PBEsol0 gives monoclinic LuGa3SiGe3O14 (space group C2/m, no. 12) (remark: doubtful: it includes the strain energy of another functional's geometry) an energy of mixing from Lu4SiGe3O14 and Ga4SiGe3O14 in the R-3m structure of -0.571 meV/atom.